| compound | symmetry | case | theory | result |
|---|---|---|---|---|
| BiSbSeTe2 | P21/m, #11 | 2D slab, 1-layer | r²SCAN+rVV10 | E_vac − E_CBM 4.33 eV |
| Hf4AlN3 | P63/mmc, #194 | Si-on-Al substitution, 25% Si substitution | PBE | DOS near E_F (about ±0.4 eV) 0.269 states/eV per atom |